Crystal & Symmetry & System & Functional & Remark & Result \\
\hline
anatase TiO2 & I41/amd & Cu on Ti's site, charge 0, spin 3/2, about C2v symmetry & DD-PBE0 on HSE06 geometries & a lower, rearranged state exists & net unpaired spin on all copper atoms combined 1.04 electrons; net unpaired spin on all oxygen atoms combined 1.97 electrons; net unpaired spin on all titanium atoms combined -0.01 electrons \\
wurtzite ZnO & P63mc & Cu on Zn's site next to a vacancy of O, charge +2, spin 1/2, about Cs symmetry & DD-PBE0 on HSE06 geometries & - & net unpaired spin on all copper atoms combined 0.72 electrons; net unpaired spin on all oxygen atoms combined 0.27 electrons; net unpaired spin on all zinc atoms combined 0.01 electrons \\